DFT results

* ordered PbBr1.5Cl0.5 [C2/m]: r2SCAN+rVV10 volume 33.4 Å³/atom
* ordered Ba1.5Ca0.5TiO4 [P-3m1]: r²SCAN volume 16.7 Å³/atom
* AcSbS3 [P21/m]: r2SCAN+rVV10 volume 25.8 Å³/atom
* YSc3Zr2N6 [C2/m]: r²SCAN volume 12.1 Å³/atom